Calculated properties

compound; space group; case; theory; result
CaTa2O6; Pmc21; (010) surface; DFT-r2SCAN; surface energy 1.34 J/m2
Ba12Ni2Bi5Te; Pm; (10-1) surface; RPBE; adsorption energy of whole N2 in RPBE -0.72 eV
trigonal CaMg2AsP; P3m1; -; HSE06 with spin-orbit coupling where it matters, averaged at 300 K, over all directions; mean hole mass in HSE06 0.55 mₑ
tetragonal cesium strontium tin oxide (Cs2SrSnO4); I-4; -; DFT-HSE06; net moment 0.00 μB/atom
orthorhombic intermetallic Y4Pt9Al24; Amm2; (011) facet; DFT-r2SCAN; surface energy 1.65 J/m2
triclinic Co4Sc3Cr2V3O16; P1; -; DFT-r2SCAN; "density 4.80 g/cm³; energy above competing phases 67 meV/atom; cohesive energy 5.96 eV/atom"
orthorhombic barium strontium tantalum oxide (BaSrTa2O7); Immm; -; DFT-r2SCAN; net moment 0.00 μB/atom
Ta3GaN; Cmcm; (130) surface; RPBE; "adsorption energy of H by RPBE -0.71 eV; adsorption energy of N by RPBE -1.45 eV; adsorption energy of H less that of N by RPBE 0.74 eV"
hexagonal intermetallic YMgAl; P-62m; -; DFT-r2SCAN; energy of formation -0.36 eV/atom
hexagonal scandium manganese aluminum silicide (Sc3Mn3Al7Si5); P63/mmc; -; DFT-r2SCAN; "shear modulus 111 GPa; Young's modulus 257 GPa"
cubic Sr2YSbO6; Fm-3m; -; r²SCANh; energy of formation -2.90 eV/atom
trigonal Ir (iridium); P-3m1; face: (0 1 4); DFT-r2SCAN; "mean surface energy of the equilibrium shape 2.58 J/m²; share of the equilibrium shape on its main form of face 30 %; flatness of the equilibrium shape 1.08; elongation of the equilibrium shape 1; sphericity of the equilibrium shape 0.91; formation energy of a 5 nm particle 0.318 eV per atom"